First-principles data

Compound & Symmetry & System & Theory & Calculated direct band gap [eV] & observed \\
\hline
TiSSe & I2$_1$2$_1$2$_1$ & under uniaxial strain of +2% in the [010] direction & GW (G₀W₀@PBE) & 2.667 & - \\
CsGaTe$_2$ & Ama2 & +2.25% [100]/[001] shear strain & TASK & 2.529 & - \\
ordered Sc$_2$S$_{0.5}$Se$_{1.5}$Te & R3m & - & r2SCAN+rVV10 & 1.406 & - \\
ordered Cd$_{0.25}$Hg$_{0.25}$Zn$_{0.5}$Se$_{0.125}$S$_{0.875}$ & Pm & +4.5% [010]/[001] shear strain & M06-SX & 1.834 & - \\
Li2SiF6 & P321 & - & GW (G₀W₀@r2SCAN) & 13.47 & - \\
WO3 & Pbcn & +3.6% uniaxial strain along [001] & HSE06 & 2.786 & unstrained WO3 (P21/c): smallest direct gap = 3.5 eV (direct optical gap, photoelectrochemical) \\
C$_{14}$H$_{30}$Cl$_2$N$_4$O$_8$ & P1 & 2 GPa & r2SCAN-L & 4.797 & - \\
Bi2O2S & Pnnm & +1.5% biaxial strain in the (100) plane & HSE06 & 2.067 & - \\